Calculated properties

crystal  space group  theory  remark  ΔEf [eV/atom]
InRh2Ta2  No. 139  DFT-LDA  -  -0.41
NiBaGe3  No. 107  SevenNet-l3i5 (machine-learned potential)  -  -0.45
MgCaC2N4  No. 166  WC  -  -0.85
InWTiC  No. 186  DFT-LDA  -  -0.44
ZnTiF6  Fm-3m  vdW-DF2  -  -3.24
AlHgY2  No. 123  MS1  -  -0.58
ZrSeTe  No. 24  vdW-DF3-opt1  doubtful: it relaxed to a cell whose proportions differ from the given one's by over 8%  -0.76
ordered Hg0.2Zn0.8S0.4Te0.6  No. 160  r2SCAN meta-GGA  -  -0.54
MgLa2SnO6  R-3  DFT (PBEsol)  -  -2.87
CsIF6 (cesium hexafluoroiodate(V))  No. 166  SevenNet-0 (machine-learned potential)  -  -1.91
PtTeSe4  C2/m  rev-vdW-DF2  doubtful: it includes the strain energy of another functional's geometry  -0.13
CsScSe2O8  No. 164  GAM  -  -1.33
In3B2PAs4  No. 44  MACE-MPA-0 (machine-learned potential)  -  0.10
Zr6SiSb2  No. 189  BEEF-vdW  -  -0.71
CuPtRh6  No. 12  MACE-MPA-0 (machine-learned potential)  -  0.01
InBN2  R3m  PET-OMAD-S (machine-learned potential)  -  0.04
BiYNa2Te4  No. 10  r2SCAN-L  -  -1.08
PbCs2Si  No. 63  DFT-LDA  doubtful: it includes the strain energy of another functional's geometry  0.06
BiSc3O7  No. 63  HSE06 hybrid DFT  doubtful: it includes the strain energy of another functional's geometry  -2.70
Ga2Mn5Ge  No. 119  PET-OMat-S (machine-learned potential)  not the ground state  -0.12
Ni3Rh5  No. 119  r2SCAN-L  doubtful: it includes the strain energy of another functional's geometry  0.06
Mn2CrI6  No. 12  DFT-LDA  doubtful: it includes the strain energy of another functional's geometry  -0.61
Pb7HgSe7Te  P3m1  PET-OMat-S (machine-learned potential)  -  -0.40
C4H6Se4  P21/c  rVV10  -  0.11